Compound  Space group  Theory  R(450 nm) [%]  R(550 nm) [%]  R(633 nm) [%]  R(650 nm) [%]
InYCa<sub>2</sub>O  #123  DFT-r2SCAN  48  46  45  45
CrCa<sub>3</sub>N<sub>3</sub>  #176  DFT-r2SCAN  23  32  28  27